Computed values

compound; symmetry; case; method; remark; result
RuNi4Ga5; P4/mmm; -; r²SCAN; -; "a-axis length 2.954 angstrom; lattice parameter c 14.07 angstrom; ρ_calc 9.257 g/cc; avg. NN distance rNN 2.511 angstrom; smallest interatomic separation 2.497 angstrom"
NaBa3Ta2O9; P-3m1, No. 164; S-for-O substitution (next to 2 Ta), substitution level 1/18; SevenNet-l3i5 (machine-learned potential); -; energy of substitution 2.4 eV
ordered Ba0.5Ca0.5ZnGa; P-3m1, No. 164; neutral Zn vacancy, 24-atom cell, chemical potentials of the pure elements; HSE; doubtful: it includes the strain energy of another functional's geometry; formation enthalpy 1.2 eV
Sc2TiNbGe2; P-4m2, No. 115; (001) facet, 22.0 Å thick film; GGA-PBEsol; -; γ_surf 1.1 J/m^2
VPO5; P4/nmm; sheet, 2 layers; TASK; -; electron affinity χ 5.8 eV
Zr8N2O; C2/m, No. 12; -; r2SCAN+rVV10; -; enthalpy of formation -1.4 eV atom⁻¹
ordered HfS0.5Se1.5; P2/m, No. 10; 2D sheet, layer number N = 1; rVV10; -; hole eff. mass (directional harmonic avg.) 0.192 m_e
EuCoGe3; I4mm, No. 107; (100) facet, 4.2 Å thick film; GGA-PBEsol; -; "avg. NN distance rNN 2.484 angstrom; film thickness (nucleus to nucleus) 2.648 angstrom; smallest interatomic separation 2.325 angstrom"
Pd2In3; P-3m1, No. 164; -; HSE; -; average DOS within approximately ±0.4 eV of the Fermi level 0.232 states/eV per atom
hcp Rb; P6_3/mmc, No. 194; -; LDA; -; average DOS within approximately ±0.4 eV of the Fermi level 0.752 states/eV per atom
ordered In0.8Ga0.2As0.8Sb0.2; I-4m2, No. 119; (100) facet, 4.3 Å thick film; MACE-MPA-0 (machine-learned potential); -; γ_surf 0.4 J/m^2
LaIr2SnGe; Cmme, No. 67; Pt-for-Ir substitution (5-fold site), substitution level 1/12; r2SCAN+rVV10; -; energy of substitution -0.8 eV
Ti4Co5Ag; P4/mmm, No. 123; -; GGA-PBEsol; -; "average DOS within approximately ±0.2 eV of the Fermi level 0.806 states/eV per atom; Voigt–Reuss–Hill shear modulus 56.68 GPa; isotropic Young's modulus in the Voigt–Reuss–Hill (VRH) scheme 154.3 GPa; C11 237.6 GPa; C12 191.8 GPa; C13 134.7 GPa"
Mg4Rh3Ni; R-3m, No. 166; neutral Rh on the Ni site, 32-atom cell, chemical potentials of the pure elements; SevenNet-0 (machine-learned potential); -; formation enthalpy -0.5 eV
Nb2Fe3Co; R-3m, No. 166; Ni-for-Fe substitution, substitution level 1/12; GGA-PBEsol; -; "a-axis length 4.694 angstrom; lattice parameter c 11.72 angstrom; average distance from the dopant site to its 6 nearest neighbors 2.379 angstrom; change in average atomic volume 0.239 %"
zircon-type ScVO4; -; Fe-for-vanadium substitution, 12.5% Fe substitution; LDA; -; "net μ_spin per cell 3 μB; maximum local spin moment 2.066 μB"
Co3Ni5Cu2; P3m1, No. 156; Fe-for-Co substitution (site 3 of 3), 8.33% Fe substitution; OFR2; -; "average DOS within approximately ±0.4 eV of the Fermi level 1.028 states/eV per atom; electron spin polarization in an energy window around EF -67.52 %; net μ_spin per cell 35.46 μB; maximum local spin moment 2.779 μB"
TiAl2; Cmmm, No. 65; Ag-for-Ti substitution, 12.5% Ag substitution; WC; -; average DOS within approximately ±0.4 eV of the Fermi level 0.483 states/eV per atom
PuGe3; Pm-3m; (111) surface, 9.7 Å film; PBEsol+D3(BJ); not the ground state; net spin moment 1.3 μB per atom
LaAgF4; P4/mmm, No. 123; (101) facet, 9.9 Å thick film; HSE; -; "avg. NN distance rNN 2.401 angstrom; film thickness (nucleus to nucleus) 8.558 angstrom; smallest interatomic separation 2.288 angstrom"
Hf3VSe6Te2; Pm, No. 6; 2D sheet, layer number N = 1; r²SCAN; -; net spin moment 0.1 μB per atom
ordered Ga0.5Al0.5As; Imm2, No. 44; (100) facet, 5.6 Å thick film; GGA-PBEsol; -; vacuum work function 5.0 eV
Mg3ZnAl3; P63/m; -; PET-MAD-S 1.6 (machine-learned potential); -; "Voigt–Reuss–Hill shear modulus 16.48 GPa; isotropic Young's modulus in the Voigt–Reuss–Hill (VRH) scheme 44.85 GPa; C11 70.51 GPa; C12 50.24 GPa; C13 35.78 GPa; C33 99.82 GPa"
InGaAl2O6; R3m; Mg substituting for Ga, 1 in 4; optPBE-vdW; doubtful: it includes the strain energy of another functional's geometry; energy of substitution -0.3 eV